Computed values

- α-AlF3(11-20), ligand transfer F* + SiCl2(CH3)2 → Cl* + SiFCl(CH3)2, which hands Cl to a top Al atom (originally bonded to 5 F), surface area of 1.39 nm² per cell: ωB97M-V//r²SCAN+rVV10 (remark: not checked against measurements) initial-state adsorption energy E_ads (negative values indicate binding) -1.15 eV, E_rxn, isolated reactants to isolated products -0.21 eV, reaction energy from the separated reactants to the adsorbed products, before desorption -1.12 eV, desorption energy of the product molecule 0.91 eV
- HfZrO4 in P-1, interstitial Au, an ordered alloy: r²SCAN with HSE06 band edges (remark: a further charge may be stable; a lower state may be missing; the carriers may be the host's own) highest stable charge q 3 e, q_min (lowest stable charge state) -1 e
- formation of [IrH(GeH3)(acac)(CO)2] by gas-phase oxidative addition of GeH4 to [Ir(acac)(CO)2], acac: acetylacetonate: ωB97M-V//ωB97X-D3(BJ) (remark: this method missed its lab check on activation energies) ΔH‡(298 K) relative to separated reactants on the singlet surface 64.3 kJ mol⁻¹
- one O atom on free-standing graphene with a six-atom hole (one ring) whose 6 rim atoms are replaced by O: r²SCAN+rVV10 (remark: the top is that of leaving the landing site, not of the opening itself; assumes that the spin changes freely; changing places with one of the sheet's atoms may be far easier) zero-point-energy correction to the through-sheet barrier measured from the adsorption minimum -0.09 eV
- quartz-type GeO2, Hf–F defect pair (Hf_Ge–F_O), charge 0, spin 1/2, about C1 symmetry, nucleus: Hf with 3 O at 1.90 to 1.93 Å and 1 F at 1.97 Å, part of the defect, 3.17 Å from the atom with the most spin: HSE06 (remark: this charge is never the stable one; the isotropic part lacks core polarization) A_iso(¹⁷⁷Hf) 44.8 MHz, axial part (A∥ − A_iso)/2 of the ¹⁷⁷Hf hyperfine tensor 4.95 MHz
- diamond (Fd-3m) with Sb on 3.12% of the C sites (5.5×10²¹ cm⁻³), periodic array of neutral dopants, at the undoped r2SCAN lattice, no spin-orbit coupling: TASK on r²SCAN geometries (remark: not checked against measurements) Fermi energy measured from the bottom of the conduction band in the dopant-free host with as many added electrons and a uniform neutralizing background 0.674 eV
- cyclo[CH(SiCl)CHCHCHCH]* on Sc/Si-terminated ScSi (010) (cell axes c < a < b): rev-vdW-DF2 (remark: this method missed its lab check; some starts fell apart, so it may be short-lived) formation energy ΔEf with respect to gaseous HCl, SiH4, CH4 and H2 4.06 eV
- amorphous phase of In-Ga-Zn-O with 2:1:2 cation stoichiometry, O atom (neighbours Ga at 1.91 Å (which has 3 O), Ga at 1.98 Å (5 O), Zn at 2.03 Å (4 O), In at 2.29 Å (6 O); 2.97 Å from the defect) at an O vacancy (charge 0; the missing O was bonded to 1 In, 1 Ga and 1 Zn; nearest metals Ga at 1.6 Å, In at 1.6 Å, Zn at 2.0 Å, In at 3.3 Å and Zn at 3.4 Å): HSE06 ΔSCF on r²SCAN geometries (remark: not checked against measurements; a learned potential made the glass) oxygen 1s core-level binding energy minus its mean value in the film without defects 0.43 eV
- amorphous phase of In-Ga-Zn-O with 3:1:1 cation stoichiometry, Ga atom (bonded to 5 O; 3.36 Å from the defect) at an O vacancy holding two H (charge 0; as two H on metals; the missing O was bonded to 2 In and 1 Ga; nearest metals In at 1.8 Å, Ga at 2.0 Å, In at 2.9 Å, Zn at 3.1 Å and In at 3.3 Å): HSE06 on r²SCAN geometries (remark: such values missed their lab check; a learned potential made the glass; includes a lasting rearrangement of the glass) ⁷¹Ga quadrupolar coupling constant C_Q -18.1 MHz
- zircon-type HfSiO4, F–B defect pair (F_O–B_Si), q = +1, S = 1/2, approximate Cs symmetry: DD-PBE0 on HSE06 geometries net spin magnetization summed over all B sites -0.02 electrons, net spin magnetization summed over all F sites 0.00 electrons, net spin magnetization summed over all Hf sites -0.01 electrons, net spin magnetization summed over all O sites 1.03 electrons, net spin magnetization summed over all Si sites 0.00 electrons
- CuAl2 in I4/mcm, free-standing 1.12 nm thick (101) film, 18 atomic layers, both faces Al-terminated and cut 0.34 Å above the next Cu layer, with 4.3 N atoms/nm² adsorbed in an ordered layer on the top face, 300 K, current along [010]: RPBE on rescaled r²SCAN geometries (remark: not checked against measurements; partly reconstructed from the ideal cut; for the clean film: partly reconstructed from the ideal cut) ballistic conductance relative to the clean film along the same crystal direction 0.762
- N on O's site in amorphous Ga-Zn oxide (Ga:Zn = 1:2), mean over sites, Fermi level at the conduction band minimum, against ½N2 and ½O2: DD-PBE0 (remark: a learned potential made the glass; not checked against measurements, and a related check on crystals missed) defect formation energy, q = +1 6.55 eV, defect formation energy, q = -1 3.01 eV
- bare hexagonal La2O3(0001), Cl atom (bonded to Mo, and to La of the surface) of intact adsorbed MoO2Cl2, coverage 0.83 per nm²: HSE06 ΔSCF on r²SCAN+rVV10 geometries (remark: not checked against measurements; a little less sure, as it converged slowly) Cl 2p3/2 binding energy shift relative to Cl bonded to Mo in gas-phase MoO2Cl2 -3.29 eV
- 4H-SiC(0001) with one OH on every top-layer Si atom, ordered monolayer of the aminosilane C15H33NSi (O-H* + R-SiMe2(NMe2) → O-SiMe2R* + HNMe2, R = undec-10-enyl), packing density 2.44 molecules/nm², 1 per supercell: rev-vdW-DF2 (remark: this kind of calculation missed its lab check; on the hexagonally stacked one of this polytype's two terraces; such changes were mostly too negative; the uncoated slab has two close forms, which differ in work function) work function change upon coating (vacuum level shift, no band bending) -0.01 eV
- SiH3N(CH3)2 adsorbed on Ni-terminated δ-Ni2Si(100) (axes b < a < c) precovered with 22.9 Ni per nm², in-plane cell area 1.05 nm²: r²SCAN+rVV10//rev-vdW-DF2 (remark: the same calculation in rev-vdW-DF2 missed its lab check on clean surfaces; may include the slab's own magnetism; a pose with a barely broken bond is lower; an adsorbed state may be short-lived; it may split as it lands; the clean surface was searched harder than the layer) ΔE_ads relative to the clean surface (positive = weaker adsorption) 0.37 eV
- V_O complex with 2 N replacing 2 neighboring O, near the a-HfO2/a-InGa3Zn2O8 interface, 0.2 Å deep in a-HfO2, measured from interface 1: HISS (remark: one site in one model; a metastable level in HSE06; a nearby site is lower; a lower state of another sort isn't counted; includes a wider rearrangement of the stack; the same calculation in HSE06 missed its lab check) (+5/+4) charge transition level above the a-InGa3Zn2O8 VBM 1.78 eV
- (001)-oriented polar orthorhombic ZrO2 (space group Pca2_1) between short-circuited (110)-oriented tungsten electrodes, 8 cation planes thick, bcc W strained to fit the film, abrupt single-domain model, polarization counted from cubic fluorite, with 1/2 O removed and 1/2 N added for each outermost cation at its top interface, polarized away from the top interface: LDA on r²SCAN+rVV10 geometries (remark: not checked against measurements) shift in the top-electrode electron injection barrier, referenced to the stoichiometric interface -0.10 eV
- bare monoclinic HfO2(-111), O atom (bonded to H and C, and to Hf of the surface; donating an H bond to O) of intact adsorbed EtCOOH, coverage 0.76 per nm²: HSE06 ΔSCF on r²SCAN+rVV10 geometries (remark: not checked against measurements; at best metastable, as a reacted form is lower; a bond of the surface opens) core-level O 1s binding-energy shift (relative to O bonded to H and C in gaseous EtCOOH) -2.30 eV
- wurtzite GaN, vacancy–Be defect pair (V_N–Be_Ga), total spin moment of 1 μB in the +1 charge state and 0 μB in the 0 charge state: DD-r²SCAN (remark: one charge is never the lowest (negative U)) ΔQ (+1/0) 3.62 amu^½ Å, maximum displacement of any atom between the q = +1 and q = 0 geometries 0.24 Å
- Mo(110) with one threefold-site O atom per two top-layer Mo atoms (2×1 periodicity), C atom (in C3H8N; bonded to 2 H, N and C) of reacted Zr(NEtMe)4 (split into C9H24N3Zr (on Mo and O) and C3H8N (on Mo)), adsorbed at an areal density of 0.55/nm²: PBEsol ΔSCF on r²SCAN+rVV10 geometries (remark: not checked against measurements; other products may be lower) core-level C 1s binding-energy shift (relative to C bonded to 2 H, N and C in gaseous Zr(NEtMe)4, after adding the adsorbate-free surface's work function) -0.46 eV
- bare Ge(100), with buckled dimers (p(2×2)), C atom (in C2H6N; bonded to 3 H and N; one of 2 alike) of reacted Sn(NMe2)4 (split into C6H18N3Sn (on Ge) and C2H6N (on Ge)), coverage 0.78 per nm²: HSE06 ΔSCF on r²SCAN+rVV10 geometries (remark: its lab check passed, but had no case like this; other products may be lower) C 1s BE (vs. E_vac of the adsorbate-free surface, one-point calibration to experiment) 289.83 eV
- TiAl3 in I4/mmm, Ar trapped at a vacancy of Al, the lowest of the inequivalent Al sites: RPBE on rescaled r²SCAN geometries (remark: not checked against measurements; the lowest interstitial has a host atom off its site, which may take a high barrier to reach; in the undisturbed crystal it would dissolve less, bind to vacancies much more strongly and perhaps move faster) log₁₀(N_vac/N_host) for a trapped Ar fraction of 0.5 at T = 100 °C -58.2, log₁₀(N_vac/N_host) for a trapped Ar fraction of 0.5 at T = 400 °C -32.2, log₁₀(N_vac/N_host) for a trapped Ar fraction of 0.5 at T = 800 °C -20.2
- hydrogen interstitial defect in a-In-Ti-O, In/Ti = 5/1, 155-atom supercell, sample 2: HISS + transition-state theory with r²SCAN prefactors (remark: a learned potential made the glass; the activation energy is too high, to judge by measurements on In-Ga-Zn oxides) log10 of the defect diffusion coefficient in cm²/s for charge state +1 at 100 °C -22.3, log10 of the defect diffusion coefficient in cm²/s for charge state +1 at 200 °C -17.6, log10 of the defect diffusion coefficient in cm²/s for charge state +1 at 300 °C -14.5, log10 of the defect diffusion coefficient in cm²/s for charge state +1 at 400 °C -12.3
- amorphous indium-zinc oxide (1:5 In:Zn), Zn atom (bonded to 3 O and 1 H; to 4 O without the defect; 1.67 Å from the defect) at an O vacancy holding two H (charge 0; as two H on metals; the missing O was bonded to 4 Zn; nearest metals Zn at 1.9 Å, Zn at 1.9 Å, Zn at 2.3 Å, Zn at 2.4 Å and Zn at 3.1 Å): r2SCAN (remark: such values missed their lab check; a learned potential made the glass) zinc-67 quadrupolar coupling C_Q 23.7 MHz, quadrupolar asymmetry 0.48
- uncovered (111) face of aluminum, band of the rock of CH3 bonded to C (4 modes per cell) at the reacting site after the step Ru(dmbd)(CO)3 → Ru(dmbd)(CO)2* + CO* (dmbd = 2,3-dimethylbutadiene), in-plane cell area of 1.1 nm²: r²SCAN+rVV10 (remark: not checked against measurements; the product may have lower forms) infrared intensity I⊥ (per cell, field perpendicular to the surface plane) 7.4 km/mol
- 2×1-reconstructed Si(001) with unrebonded SB steps, otherwise H-terminated, reaction Si3H8(g) → SiH(SiH3)2* + H* (dissociative adsorption) at two neighbouring atoms of a step's edge (bare Si and bare Si), A = 4.73 nm² per surface cell: transition-state theory on HSE06-D3(BJ)//r²SCAN+rVV10 (remark: r2SCAN+rVV10 missed its lab check on barriers; a spin crossing wasn't calculated; its electronic state is in doubt) log10 of the rate constant in s⁻¹ from the adsorbed state at 800 °C 10.9, log10 of the rate constant in s⁻¹ from the adsorbed state at 1000 °C 11.3
- an intermediate of the gas-phase ligand exchange ScBr3 + Al(C2H5)3 → Sc(C2H5)Br2 + Al(C2H5)2Br, singlet, with both the old and the new bonds: PW6B95-D3(BJ)//ωB97X-D3(BJ) (remark: not checked against measurements) relative enthalpy at 298 K (vs. separated reactants) -157.2 kJ mol⁻¹
- NbCl5* on Si-terminated NbSi2(10-12) precovered by N(CH3)2* at 3.3 nm⁻², in-plane cell area 1.53 nm²: optB88-vdW//rev-vdW-DF2 (remark: the same calculation in rev-vdW-DF2 missed its lab check on clean surfaces; the layer rearranges into a higher form than its reference, and a lower one may exist; the search may have missed a lower arrangement of the layer) adsorption energy ΔE_ads (exothermic negative) -1.52 eV
- bare Cu(111), C atom (bonded to 3 H and C; one of 2 alike) of intact adsorbed Et2S, coverage 1.14 per nm²: PBEsol ΔSCF on r²SCAN+rVV10 geometries (remark: not checked against measurements; the hole is probably overscreened in this small cell) core-level C 1s binding-energy shift (relative to C bonded to 3 H and C in gaseous Et2S, after adding the adsorbate-free surface's work function) -0.43 eV
- first intermediate in the aqueous cleavage of the Si-C bond of Si(OH)3-CH3 (a cluster model of a low-k organosilicate) by acid hydrolysis with H3O⁺, 4 further explicit waters, etchant at 1 mol/L, dissociative path; at this point: with the bond broken and nothing in its place: ωB97M-V/SMD//B3LYP-D4 charge of the central Si in Knizia's intrinsic atomic orbital scheme 1.98 e, q_IAO(leaving C) -0.69 e
- uncovered (0001) face of cobalt, Ge atom (in GeH3; bonded to 3 H, and to 3 Co of the surface) of the adsorbed product of the step GeH4 → GeH3* + H*, adsorbed at an areal density of 1.19/nm²: RPBE ΔSCF on r²SCAN+rVV10 geometries (remark: not checked against measurements; a 3p hole stands in for the 3d one; the product may have lower forms) Ge 3d5/2 BE shift from Ge with 4 bonded H neighbors in GeH4 vapor (WF of the adsorbate-free surface added) -2.80 eV
- 2H-MoSe2 in P63/mmc, Co interstitial (Co_i): HSE06 (remark: a lower state may be missing; this method missed its lab check) highest stable charge q 1 e